tetragonal Co$_2$MoW$_5$ [No. 115] was studied in PBEsol+DMFT, where its highest long-lived on-site d-electron moment in the paramagnetic (PM) phase equals 0.458 Bohr magnetons, its maximum short-time (τ = 0) d-shell moment equals 1.742 Bohr magnetons and its mass enhancement factor equals 1.336.